First-principles data

Within r2SCAN, Ga on Si's site near the interface of amorphous SiO2 on amorphous InGaZnO4 (5.7 Å into the amorphous SiO2 from interface 2, at a site bonded to 4 O) (remark: one site in one model; shallow levels aren't counted) is found to have an equilibrium charge state for EF = E_VBM of a-InGaZnO4 of 1 e and a stable charge state with the Fermi level at the conduction band minimum of a-InGaZnO4 of -1 e.